According to r²SCAN, ZnGa2TeS3 in P1 has a Pugh's ratio B/G of 1.70, a longitudinal acoustic velocity of 4.42 km s⁻¹, a vt of 2.54 km s⁻¹, an average elastic wave velocity vm of 2.82 km s⁻¹, a θD of 293 K and a κ_min of 0.65 W/mK.
According to r²SCAN, rhombohedral neodymium oxyfluoride has a Pugh's ratio B/G of 2.15, a longitudinal acoustic velocity of 5.71 km s⁻¹, a vt of 3.06 km s⁻¹, an average elastic wave velocity vm of 3.41 km s⁻¹, a θD of 413 K and a κ_min of 1.1 W/mK.
At the r²SCAN level, Gd2Zn6Ge3 in P-62m (remark: metallic, and in good metals electrons carry most of the heat) shows a Pugh's ratio B/G of 1.53, a longitudinal acoustic velocity of 4.60 km s⁻¹, a vt of 2.72 km s⁻¹, an average elastic wave velocity vm of 3.01 km s⁻¹, a θD of 342 K and a κ_min of 0.81 W/mK.
According to r2SCAN+rVV10, Al2BiTe4 in P4/nnc has a Pugh's ratio B/G of 1.26, a longitudinal acoustic velocity of 2.85 km s⁻¹, a vt of 1.77 km s⁻¹, an average elastic wave velocity vm of 1.95 km s⁻¹, a θD of 181 K and a κ_min of 0.34 W/mK.
According to r2SCAN+rVV10, arsenic dioxide in Pnma has a Pugh's ratio B/G of 1.93, a longitudinal acoustic velocity of 4.12 km s⁻¹, a vt of 2.28 km s⁻¹, an average elastic wave velocity vm of 2.54 km s⁻¹, a θD of 318 K and a κ_min of 0.86 W/mK.
According to r²SCAN, HfZrInC in P-6m2 (remark: metallic, and in good metals electrons carry most of the heat) has a Pugh's ratio B/G of 1.40, a longitudinal acoustic velocity of 5.32 km s⁻¹, a vt of 3.22 km s⁻¹, an average elastic wave velocity vm of 3.56 km s⁻¹, a θD of 405 K and a κ_min of 0.95 W/mK.
According to r²SCAN, K3EuSi3O8(OH)2 in Pnma has a Pugh's ratio B/G of 1.84, a longitudinal acoustic velocity of 5.20 km s⁻¹, a vt of 2.92 km s⁻¹, an average elastic wave velocity vm of 3.25 km s⁻¹, a θD of 401 K and a κ_min of 1.1 W/mK.
At the r²SCAN level, TaLaSr2N4 in Pmn2_1 shows a Pugh's ratio B/G of 5.42, a longitudinal acoustic velocity of 4.26 km s⁻¹, a vt of 1.64 km s⁻¹, an average elastic wave velocity vm of 1.86 km s⁻¹, a θD of 205 K and a κ_min of 0.58 W/mK.